DFT results

## hexagonal cadmium sulfide in No. 186, I1 stacking fault on (0001)
PBEsol on r²SCAN geometries results
remark: not checked against measurements
planar fault energy: 3.6 mJ/m²

## the gas-phase dissociative ionization e⁻ + ZrF2(NMe2)2 → ZrF(NMe2)2 + F⁺ + 2 e⁻
PBE0-D3(BJ)//ωB97X-D3(BJ) results
remark: not checked against measurements
minimum energy thermochemically required for the reaction at 0 K: 23.97 eV

## one adsorbed Nb atom on an W(110) substrate, unreacted on the surface
DFT-PBEsol results
remark: the same calculation in r2SCAN+rVV10 missed its lab check; the program warned about an electronic state
E_bind vs. free atom (> 0 if bound): 7.08 eV

## an O vacancy near the interface of HfO2/SiO2 on Si0.75Ge0.25(001) strained to Si, 1.2 Å into the amorphous SiO2 from interface 1, the upper (001) face of Si0.75Ge0.25 against SiO2, total charge +1, reaction: among the atoms of Si-H-Si, a step that breaks Si-H and forms O-H
DFT-r2SCAN results
remark: one path at one site in one model; the products have a lower arrangement; not checked against measurements
energy of the final state relative to the initial state: 1.65 eV